Simulation summary

formula & symmetry & system & expt. & theory & result \\
\hline
AgCoPO4 & P-1 & - & - & r2SCAN+U & vibrational free energy at 50 K 76 meV atom⁻¹; vibrational free energy at 100 K 74 meV atom⁻¹; vibrational free energy at 200 K 62 meV atom⁻¹; vibrational free energy at 298 K 43 meV atom⁻¹; vibrational free energy at 600 K -49 meV atom⁻¹; vibrational free energy at 1000 K -224 meV atom⁻¹ \\
CuAsO2 & C2 & - & - & r2SCAN & elastic tensor component C44 36.0 GPa; elastic tensor component C55 28.0 GPa; elastic tensor component C66 34.3 GPa; elastic tensor component C15 0.3 GPa; elastic tensor component C25 -2.6 GPa; elastic tensor component C35 -11.7 GPa \\
Na4Ag2AsP & Amm2 & - & - & r2SCAN & RMS atomic displacement (As, a axis, 298 K) 0.117 angstrom; b-axis RMS displacement of As at 298 K 0.127 angstrom; root-mean-square displacement of arsenic along the c axis at 298 K 0.098 angstrom; RMS atomic displacement (P, a axis, 298 K) 0.119 angstrom; b-axis RMS displacement of P at 298 K 0.133 angstrom; root-mean-square displacement of phosphorus along the c axis at 298 K 0.099 angstrom \\
MgTiTeO6 & P-31c & evaluated at temperature T = 300 K & - & r2SCAN & cutoff frequency for 50% of the phonon heat transport in 100 nm grains 92 1/cm; cutoff frequency for 90% of the phonon heat transport in 100 nm grains 262 1/cm \\
MgSn3Te4 & P4/mmm & - & - & r2SCAN+rVV10 & average vibrational frequency of the magnesium atoms 132 1/cm; average vibrational frequency of the tin atoms 76 1/cm; average vibrational frequency of the tellurium atoms 84 1/cm \\
BaPt2S3 & P4_12_12 & holes & - & HSE06+SOC & S (600 K, doping 1e+18 cm⁻³) 652 μV/K; S (600 K, doping 1e+19 cm⁻³) 455 μV/K; S (600 K, doping 1e+20 cm⁻³) 269 μV/K; S (600 K, doping 1e+21 cm⁻³) 132 μV/K \\
magnesium metasilicate ilmenite & - & evaluated at temperature T = 300 K & MgSiO3 (enstatite, Pbca): thermal conductivity 4.34 W/(m K) (293 K) & r2SCAN & κL 25 W/m-K; isotopically pure lattice thermal conductivity 26 W/m-K; lattice thermal conductivity κL for 100 nm grains 16 W/m-K; phonon thermal diffusivity 8.6 mm²/s; constant-volume heat capacity 2.97 MJ/(m³ K); specific-heat-weighted anharmonic phonon linewidth in percent of frequency 0.87 \\
Cu3TaTeS3 & R3m & - & - & r2SCAN & largest thickness-shear coupling k² 1.2 %; maximum e31,f of a clamped film 0.16 C/m²; largest energy harvesting figure of merit e31,f²/ε 0.44 GPa \\